Computed values

formula	case	theory	remark	result
gas-phase reaction Cu(nacnac)(PEt3) → Cu(nacnac) + PEt3	nacnac: N,N'-dimethyl-2,4-pentanediiminato	a collision-limit estimate on ωB97M(2)//PBE0-D3(BJ)	not checked against measurements	maximum possible log10 k∞ at 200 °C, k∞ in s⁻¹ 1.2; maximum possible log10 k∞ at 300 °C, k∞ in s⁻¹ 4.3; maximum possible log10 k∞ at 400 °C, k∞ in s⁻¹ 6.5
wurtzite GaN doped with 8.33% In on the cation sites	(0001) film at -3% biaxial strain, one quasi-random Ga44In4N48 cell	PBEsol	not checked against measurements	lattice parameter a 3.115 Å; lattice constant c 5.311 Å
rutile TiO2	(111) film strained 25% of the way to the lattice of IrO2, space group C2/m, the ideal rutile cell's axes a ≤ b, single domain at 0 K and fixed strain	r²SCAN+rVV10 with PBEsol's Born charges and ε∞	this method missed its lab check; its symmetry isn't settled; undoped rutile TiO2 comes out much too soft	Tr(ε_static)/3 292; total (electronic + ionic) out-of-plane dielectric constant 321; εa(0) 230; εb(0) 230; εc(0) 416
reaction of H2O with Ge(GeH3)3(SiH2OH) in water to give SiH2(OH)2 and GeH(GeH3)3	undissociated molecules at 1 mol/L in pure water, no explicit solvent	LC-ωPBE-D3(BJ)/SMD//B3LYP-D4	checked against only a few measurements	reaction Gibbs energy ΔrG at 25 °C -77.0 kJ/mol
Si-doped polar orthorhombic (Pca2_1) Hf0.5Zr0.5O2 with Si on 3.12% of the cation sites and uncompensated vacancies on 3.12% of the O sites	stress-free, one quasi-random Zr16Hf15SiO62 cell	PBEsol	not checked against measurements	mean static k value at fixed strain 25.1; ⟨ε∞⟩ 5.79; long-axis (a) static dielectric constant, strain-clamped 22.0; static dielectric constant along b at fixed strain 26.8; clamped static relative permittivity along the polar axis c 26.4
amorphous SiO2 with 4.1 OH/nm²	RuO4 adsorbed on a full inhibitor layer of butyl(dimethylamino)dimethylsilane (bound by SiMe2(nBu)(NMe2) + H* → SiC6H15* + C2H7N; 2.1 per nm²), less one molecule per cell,, 1.45 nm² cell	transition-state theory on HSE06-D3(BJ)//r²SCAN+rVV10	not checked against measurements; one patch of a glass that a learned potential made; the slab has a lower form; with estimated vibrations	Arrhenius activation energy Ea,des for desorption of the intact molecule, T = 250 °C 0.46 eV; log10 of the first-order rate constant for molecular desorption in s⁻¹ at 150 °C 9.9; log10 of the first-order rate constant for molecular desorption in s⁻¹ at 250 °C 11.0; log10 of the first-order rate constant for molecular desorption in s⁻¹ at 350 °C 11.7
isolated B⁰–Ba⁰ atom pair	lowest electronic state found, relative to the separate atoms	scalar-relativistic MP2	not checked against measurements; less sure, as one determinant describes the pair poorly	interaction energy at a separation of 2.2 Å -0.585 eV
Cu2O(100) slab with 5.6 bridge-bonded OH per nm² (native Cu oxide model)	full inhibitor layer of butylphosphonic acid (bound by BuPO3H2 + OH* → PC4H10O3* + H2O), 1.43 nm² cell, 5.6 molecules per nm²	r²SCAN+rVV10	-	highest occupied state of the slab referenced to the vacuum level -3.73 eV; E_CBM − E_vac of the slab -2.74 eV
a Si dangling bond (backed by three N) near the interface of Si3N4 on the polar faces of Al0.25Ga0.75N	1.0 Å into the amorphous Si3N4 from interface 2, the N face, (000-1), of Al0.25Ga0.75N against Si3N4, total charge 0, reaction: Si-H → bare Si + H on a nearby anion	HSE06	one path at one site in one model; not checked against measurements	reaction energy (negative = exothermic) 1.51 eV
zinc-blende-type AlN alloyed with Dy at a cation fraction of 33.3%	stress-free, one quasi-random Al32Dy16N48 cell	LDA	not checked against measurements	lattice parameter a 4.614 Å
amorphous indium gallium zinc oxide with an atomic ratio of In:Ga:Zn = 5:1:6	O atom (bonded to 1 In, 1 Ga and 1 Zn; 2.93 Å from the defect) at interstitial H (charge -1; as H on metal; nearest metals Zn at 1.6 Å, Zn at 1.7 Å, In at 2.7 Å, In at 3.4 Å and Ga at 3.6 Å)	r2SCAN	such values missed their lab check; a learned potential made the glass; usually not the lowest form at this charge; includes a lasting rearrangement of the glass	¹⁷O quadrupolar coupling constant C_Q 4.40 MHz; electric field gradient asymmetry parameter 0.40
calcium- and zirconium-codoped wurtzite AlN, with 16.7% and 16.7% of cation sites occupied, respectively	(0001) film at -1% biaxial strain, one quasi-random Al32Ca8Zr8N48 cell	r²SCAN+rVV10	this method missed its lab check	ε∞ (E ⊥ c) 5.11; high-frequency dielectric constant parallel to the c axis 5.26
HfO2/SiO2 bilayer on (001) silicon	Si atom (bonded to 1 P at 2.27 Å and 3 Si at 2.32 to 2.35 Å; bonded to the added P; 2.0 Å into the Si from the Si/SiO2 interface at the channel's upper face) at a Si dangling bond (backed by two Si and one O) with P in place of the Si (charge 0; 0.5 Å into the Si from the Si/SiO2 interface at the channel's upper face) in a stack	r²SCAN ΔSCF on HSE06 geometries	atoms' shifts narrowly missed their lab check; one small model of the interface; the frozen core made Si's shifts 12% too large in test molecules	Si 2p core-level shift relative to the same atom in the defect-free structure 0.32 eV
gaseous GaH3(PMe3)⁻	doublet, in loosely held pieces, anion of: trihydrido(trimethylphosphine)gallium	ωB97X-D3(BJ)	the ion is at best metastable	E_ZPE 3.577 eV
reaction IrCp(CO)2(g) + 23/4 O2(g) → Ir(s) + 5 CO2(g) + 2 CO(g) + H2(g) + 3/2 H2O(g)	-	rev-vdW-DF2	this method missed its lab check, putting depositions too far uphill	ΔE_elec of reaction -22.80 eV; ΔrG at 200 °C, pi = 1 bar for every gas -24.50 eV; ΔrG at 300 °C, pi = 1 bar for every gas -24.83 eV; ΔrG at 400 °C, pi = 1 bar for every gas -25.17 eV
GaClI⁻(g) → GaI⁻(g) + Cl(g)	-	ωB97M-V//ωB97X-D3(BJ)	not checked against measurements	energy change on dissociation at 0 K 4.85 eV
bare Ru(0001) surface	reaction [C2H5S]* + HfCp(NMe2)3 → NMe2* + [C2H5S]Hf(C5H5)(NMe2)2 (HfCp(NMe2)3 = (cyclopentadienyl)tris(dimethylamido)hafnium) at a full inhibitor layer of ethanethiol (bound by EtSH → C2H5S* + ½ H2; 6.3 per nm²), 1.57 nm² cell, gas at 10 Pa	transition-state theory on rev-vdW-DF2//r²SCAN+rVV10	not checked against measurements; a structure isn't fully relaxed; an inhibitor lifts off the surface, over an unknown barrier; from a constrained structure, not a true saddle; the final products' energy is unknown; with estimated vibrations	log10 of the site-normalised net rate (s⁻¹) at 150 °C, parallel reactions not considered -65.5; log10 of the site-normalised net rate (s⁻¹) at 250 °C, parallel reactions not considered -54.3; log10 of the site-normalised net rate (s⁻¹) at 350 °C, parallel reactions not considered -46.7
amorphous Ga-Zn oxide (Ga:Zn = 1:1)	Ga atom (neighbours O at 1.83, 1.83 and 1.86 Å; nearest metal Ga at 2.83 Å; 4.89 Å from the defect) with the most spin in its sphere at an O vacancy holding one H (charge 0; as H on metal; the missing O was bonded to 2 Ga and 1 Zn; nearest metals Zn at 1.9 Å, Ga at 1.9 Å, Ga at 2.3 Å, Zn at 3.3 Å and Ga at 3.3 Å)	HSE06 on r²SCAN geometries	a learned potential made the glass; this form is never the stable one in HSE06	s-like net spin within the atom's PAW radius 0.056 electrons; p component of the local spin magnetization in the PAW sphere 0.096 electrons; nd↑ − nd↓ in the atom's PAW sphere 0.014 electrons
the gas-phase dissociative ionization e⁻ + CrOF3 → CrF3 + O⁺ + 2 e⁻	-	r²SCAN-D4//ωB97X-D3(BJ)	not checked against measurements	minimum energy thermochemically required for the reaction at 0 K 18.33 eV
β-Si3N4(0001) with surface group densities of 6.0 nm⁻² (OH) and 6.0 nm⁻² (NH)	H2O adsorbed on a full inhibitor layer of (dimethylamino)trimethylsilane (bound by SiMe3(NMe2) + H* → SiC3H9* + C2H7N; 2.0 per nm²), 1.50 nm² cell	HSE06-D3(BJ)//r²SCAN+rVV10	r2SCAN+rVV10 missed its lab check on layers' densities and losses; the slab has a lower form	energy change on adsorption of the intact molecule (negative if bound) -0.33 eV
dissociative electron attachment to gas-phase InBr yielding Br⁻ and In	-	ωB97M-V//ωB97X-D3(BJ)	not checked against measurements	minimum energy thermochemically required for the reaction at 0 K 0.54 eV
biaxially strained Cl-covered Si(001)-(2×1), ε = −3.0%	reaction SiH4(g) + Cl* → H* + SiH3Cl(g) (exchange with a surface group; the two bonds swap partners) at a surface Si atom, 2.22 nm² cell	rev-vdW-DF2//r²SCAN+rVV10	not checked against measurements; includes a rearrangement after desorption	overall kinetic barrier for reaction and desorption (largest cumulative climb between any state and a later one) 1.59 eV
amorphous In-Zn-O with In:Zn = 1:3	interstitial H (charge 0; with a neutral H atom or a hole on O)	r2SCAN	not checked against measurements; a learned potential made the glass; such forms are almost never the stable ones; some sites aren't minima in HSE06; most sites ionize in HSE06	rms width of the whole ESR spectrum from In, Ga and H hyperfine splittings (mean of 11 sites) 15.1 mT; smallest overall electron spin resonance rms line width due to In, Ga and H hyperfine structure among 11 sites 9.0 mT; square root of the second central moment of the full In, Ga and H EPR hyperfine pattern, maximum over 11 sites 20.0 mT; 1σ spread over 11 sites in the rms width of the full EPR spectrum due to In, Ga and H hyperfine splittings 3.2 mT
clean Ru(0001) vs. a-Si3N4, σ(NH2) = 4.3 nm⁻², σ(NH) = 4.3 nm⁻²	initial uptake of bis(ethylcyclopentadienyl)ruthenium after the inhibitor benzotriazole (100 Pa; a full layer wherever it stays), precursor at 10 Pa	transition-state theory on rev-vdW-DF2//r²SCAN+rVV10 (no better than guessing on published processes)	this method missed its lab check on sticking probabilities; first steps on ideal surfaces, not a film's selectivity; one patch of a glass that a learned potential made; the slab has a lower form; this approach missed its lab check on selectivity; uptake on Ru(0001) may be too high; uptake on Si3N4 may be too low	log10(R_Ru(0001)/R_Si3N4) for uptake at 150 °C 75.1; log10(R_Ru(0001)/R_Si3N4) for uptake at 250 °C 61.6; log10(R_Ru(0001)/R_Si3N4) for uptake at 350 °C 51.9